Calculated properties

rutile cell of 8 TiO$_{2}$ formula units in which hafnium replaces 1 of the titanium atoms, (110) film at -2% biaxial strain, space group C2/m
functional: r²SCAN+rVV10
remark: not checked against measurements; for one orientation of the dopants
mean distance between titanium and its coordinating neighbours: 1.937 Å
shortest bond distance involving titanium: 1.876 Å
CN_eff(Ti): 5.9
maximum atomic displacement of Ti relative to its ideal position: 0.11 Å
mean distance between hafnium and its coordinating neighbours: 2.037 Å
shortest bond distance involving hafnium: 2.010 Å

single Cu adatom on one layer of pseudomorphic Pt on Ru(0001)
functional: DFT (PBEsol)
remark: the same calculation in r2SCAN+rVV10 missed its lab check on metal adatoms; the added element's arrangement is assumed
ΔE$_{ads}$ from the free atom (negative = exothermic): -3.276 eV

bare (0001) surface of α-Al$_{2}$O$_{3}$, reaction MoF6 → MoF5* + F* (dissociative adsorption), 1.37 nm² cell
functional: r²SCAN+rVV10
remark: not checked against measurements; other bonds change too
energy of the product relative to the separated reactants: -4.38 eV

Ir deposition on an Ir(111) substrate by thermal ALD with sequential exposures to IrCl(CO)$_{3}$ and then O$_{2}$, doses: 10 Pa for 2 s then 100 Pa for 10 s, with 5 s purges
functional: a mean-field microkinetic model on RPBE//rev-vdW-DF2 (worse than guessing on published processes)
remark: this model missed its lab check; the model has no sink for the precursor's carbon, so any that stays limits growth; no growth of Ir; that may be false, as this functional puts deposition too far uphill
net growth per cycle of iridium at a deposition temperature of 100 °C: 0.00 atoms/nm²

3C-SiC in F-43m, interstitial Ru, in the lowest form on its migration path
functional: HSE06 hybrid DFT
remark: a rival form or path lies close; not checked against measurements
relaxation volume at charge +2, Fermi level at the top of the valence band: 12.3 Å^3
defect relaxation volume in charge state +2 at E$_{F}$ = E$_{CBM}$: 11.5 Å^3

Cu in Fm-3m, solute Mn on the (111) surface, unreconstructed, with the A step (close-packed, with a square microfacet), on the vicinal (557) surface with terraces 12.4 Å wide, one Mn per 7.6 Å of step, with Mn attached to the step as an adatom
functional: DFT (PBEsol)
remark: converged only to about 0.04 eV
change in work function (Φ − Φ$_{clean}$): -0.22 eV

aqueous reaction of water with the GeO$_{2}$ model cluster Ge(OH)$_{3}$-OGeH$_{3}$ that breaks the Ge–O bond, 3 further explicit waters, in pure water, associative path
functional: ωB97M-V/SMD//B3LYP-D4
remark: this method missed its lab check
reactant-complex free energy at 25 °C, referenced to the free reactants: 15.8 kJ/mol
free-energy difference at 25 °C (first intermediate, an adduct, minus separated reactants): 33.4 kJ/mol
ΔG(separated reactants → adduct Int2) at 25 °C: 66.4 kJ/mol
Gibbs free energy of the third intermediate (adduct) relative to the separated reactants at 25 °C: 35.0 kJ/mol
ΔG‡ of TS4 (Ge–O bond scission) measured from the separated reactants at 25 °C: 37.4 kJ/mol
ΔG(separated reactants → product complex) at 25 °C: 19.9 kJ/mol

a-Ga-Zn-O (cation ratio Ga:Zn = 1:2), Zn atom (with a share of the trapped electrons; neighbours O at 2.08, 2.10, 2.14 and 2.20 Å; nearest metal Zn at 2.52 Å; 4.44 Å from the defect) at interstitial H (charge -1; as a hydroxyl; nearest metals Ga at 2.4 Å, Zn at 2.5 Å, Zn at 2.5 Å, Zn at 2.6 Å and Zn at 3.0 Å)
functional: HSE06 on r²SCAN geometries
remark: such values missed their lab check; a learned potential made the glass; it may ionize in a larger cell; metals trap two of the electrons, and in HSE06 such forms are almost never as stable as charge +1
⁶⁷Zn NMR quadrupolar coupling parameter C_Q: 18.1 MHz
η$_{Q}$: 0.53

bare Co(0001) surface, ordered monolayer of the carboxylic acid C9H18O2 (R-COOH → RCOO* + ½ H2, R = octyl), 5.44 molecules per nm², 2 per cell
functional: rev-vdW-DF2
remark: not checked against measurements
reaction energy per molecule relative to the uncoated surface and gas-phase molecules (negative = favorable): -1.59 eV
reaction energy per unit area relative to the uncoated surface and gas-phase molecules (negative = favorable): -8.6 eV/nm²
surface work function prior to functionalisation: 5.23 eV

gas-phase dissociative attachment (e + Mo(CO)2(PF3) → PF3 + Mo(CO)2⁻)
functional: ωB97M-V//ωB97X-D3(BJ)
remark: not checked against measurements
0 K thermochemical threshold energy: 1.22 eV

HfO$_{2}$:Si (6.25 cat%) in the monoclinic P21/c phase, clamped to the polar phase's (001) plane at -1% biaxial strain, in its own lowest orientation, one quasi-random Hf30Si2O64 cell
functional: HSE06 on r²SCAN+rVV10 geometries
remark: not checked against measurements; the monoclinic phase is strongly distorted
theoretical band-gap energy (counting any defect levels): 5.95 eV

non-crystalline In–Ga–Zn oxide with [In]:[Ga]:[Zn] = 1:3:2, O atom (neighbours Ga at 1.85 Å (which has 4 O), Ga at 1.93 Å (4 O), Zn at 1.97 Å (4 O); 3.58 Å from the defect) at an O vacancy holding one H (charge -1; as H on metal; the missing O was bonded to 2 In and 1 Ga; nearest metals Ga at 1.8 Å, In at 1.8 Å, In at 2.0 Å, Ga at 3.2 Å and Ga at 3.2 Å)
functional: HSE06 on r²SCAN geometries
remark: such values missed their lab check; a learned potential made the glass; it may ionize in a larger cell; metals trap two of the electrons, and in HSE06 such forms are almost never as stable as charge +1
NQCC C_Q for ¹⁷O: 5.00 MHz
η$_{Q}$: 0.47